SCAN run on tetragonal Br12CaCs4PbSn2 in I4/mmm, #139 (remark: doubtful: it includes the strain energy of another functional's geometry) finished: alloy formation enthalpy from the P4/mmm parent compounds Cs2PbSnBr6 and Cs2CaSnBr6 = 1.844 meV/atom